DFT results

Formula, Space group, Theory, Volume [Å³/atom]
C2HgN2Se2, "P21/c, #14", r2SCAN+D4, 21.5
HfS2, I4/m, DFT (r2SCAN), 26.3